We ran r2SCAN+rVV10 on a (131)-oriented surface of CaHf3S6 in C2/m, #12 and found that its work function is 3.86 eV.